DFT results

According to r2SCAN+rVV10, Y(EtCp)3 adsorbed on α-cristobalite SiO2(101) with 4.9 single silanols per nm² (coverage 0.61 per nm², intact) has a shortest interfacial Y-O bond, adsorbate Y to substrate O of 2.50 Å, a largest change in d(Y–C) from the free to the adsorbed molecule of 0.173 Å and a largest C-C bond length change upon adsorption of 0.015 Å.
According to LC-ωPBE-D3(BJ)/SMD//B3LYP-D4, HCl + SiH(SiH3)3 → H2 + SiCl(SiH3)3 (in water) (undissociated molecules at 1 mol/L in pure water, no explicit solvent) (remark: checked against only a few measurements) has a change in Gibbs energy on reaction at 25 °C of -53.4 kJ mol⁻¹.
According to RPBE//rev-vdW-DF2, H atom transfer from adsorbed Mo(OH) to the Si-terminated Mo5Si3(110) surface, leaving MoO* (remark: the barrier may be too low, as DFT didn't follow the whole path) has an activation energy (Ea) relative to the adsorbed reactant state of 1.15 eV.
According to PBE0-D3(BJ)//ωB97X-D3(BJ), the reaction NbI4(g) + e⁻ → NbI3⁻(g) + I(g) (remark: not checked against measurements) has a thermodynamic threshold (T = 0 K) of 0.32 eV.
According to PBE0-D3(BJ)/SMD//B3LYP-D4, the hydrolytic cleavage of the Si-Si bond of SiH2(OH)-SiH3 in liquid water (cluster model for Si) (3 further explicit waters, in pure water, direct path with no adduct) (remark: this method missed its lab check; the change with temperature is unreliable) has a log10(k_Eyring/s⁻¹) per bond at 80 °C in pure water of -3.3 and a log10(k_Eyring/s⁻¹) per bond at 160 °C in pure water of -1.7.
According to r2SCAN on r2SCAN+rVV10 geometries, a surface Mo atom (bonded to 2 O and 10 Mo, and to S of the adsorbate; 1.0 Å below the adsorbate-free surface's top heavy atom) beside intact adsorbed EtSH on Mo(110)-(2×1)-O (θ = 1/2, 3-fold hollow sites) (coverage 0.89 per nm²) (remark: at best metastable, as a reacted form is lower) has an initial-state Bader charge of Mo (no core hole) of 0.71 e and a final-state partial charge on Mo from Bader analysis, including the charge of the core hole of 0.25 e.
At the RPBE on rescaled r2SCAN geometries level, a free-standing 0.87 nm diameter [100] nanowire of PtAl (space group P213) (20 atoms per repeat, as Al10Pt10, 300 K, current along the wire) (remark: not checked against measurements; very sensitive to the Fermi level) shows a ballistic conductance for a Fermi level shift of -0.2 eV of 2.75 G₀, a ballistic conductance for a Fermi level shift of -0.1 eV of 3.40 G₀, a ballistic conductance for a Fermi level shift of +0.1 eV of 2.93 G₀ and a ballistic conductance for a Fermi level shift of +0.2 eV of 2.63 G₀.
At the PBE0-D3(BJ) level, the gas-phase reaction GaCl2(OAc) → GaCl2 + OAc (remark: not checked against measurements) shows a reaction enthalpy for bond cleavage at 298 K of 421.3 kJ mol⁻¹ and an entropy of reaction, ΔS_rxn (T = 298 K, P = 1 bar) of 183 J/(mol K).